Calculated properties

With transition-state theory on rev-vdW-DF2//r2SCAN+rVV10 (no better than guessing on published processes), we obtain for the initial uptake of tetrakis(tert-butoxo)hafnium after the inhibitor acetylacetone (enol) (100 Pa; a full layer wherever it stays) on bare W(110) versus amorphous Si3N4 with 4.3 NH2 and 4.3 NH per nm² (precursor at 10 Pa) (remark: this method missed its lab check on sticking probabilities; first steps on ideal surfaces, not a film's selectivity; one patch of a glass that a learned potential made; the slab has a lower form; this approach missed its lab check on selectivity; uptake on W(110) may be too high) a lg of the substrate-to-substrate uptake rate ratio, W(110) divided by Si3N4, T = 150 °C of -31.0, a lg of the substrate-to-substrate uptake rate ratio, W(110) divided by Si3N4, T = 250 °C of -25.2 and a lg of the substrate-to-substrate uptake rate ratio, W(110) divided by Si3N4, T = 350 °C of -21.3.